Computed values

When HfPtCuIn (P4222) is calculated with PET-OMat-S (machine-learned potential), the atomic volume is 18.0 A^3/atom.